With r2SCAN, we obtain for a (100) slab of Ba6PdAg5 (No. 65) (slab thickness = 8.4 Å) a surface energy of 0.46 J/m2.
With r2SCAN, we obtain for Co2MoSi3 (R3m) an effective mass of electrons of 1.42 m₀.
Calculations on the (100) surface of CuIn5 (I4/mcm) (10.4 Å film) with HSE06 yield a calculated bandgap energy of 0.00 eV.
With r2SCAN-L, we obtain for Ca3Nb3Ir6Al2Zn (No. 22) a density of states within about 0.4 eV of the Fermi energy of 0.676 states/eV per atom.